Within DFT (LDA), CoPdNi4Si12 [Cmmm, #65] (remark: doubtful: it includes the strain energy of another functional's geometry) is found to have an energy of mixing from CoNi2Si6 and PdNi2Si6 in the I4/mmm structure of 6.989 meV/atom.